Computed values

Q: What does PW91 give for cubic NaI in Fm-3m (+0.8% biaxial strain in the (110) plane)?
A: The E_strained − E_unstrained is 0.368 meV/atom and the mean in-plane normal stress in the tension-positive convention is 0.217 GPa.